[hybrid DFT (HSE06)] α-GeSe (Pnma), interstitial Ni: nearest-neighbour Ni–Ge distance, charge state +2 = 2.35 Å, nearest-neighbour Ni–Ge distance, charge state +1 = 2.31 Å, nearest-neighbour Ni–Ge distance, charge state 0 = 2.28 Å
[DD-RSH-CAM] zinc-blende GeSi, nickel on the silicon site: nearest-neighbour Ni–Ge distance, charge state 0 = 2.39 Å, off-center displacement of Ni (charge state 0) = 0.19 Å, nearest-neighbour Ni–Ge distance, charge state -1 = 2.37 Å, off-center displacement of Ni (charge state -1) = 0.14 Å, nearest-neighbour Ni–Ge distance, charge state -2 = 2.38 Å, off-center displacement of Ni (charge state -2) = 0.11 Å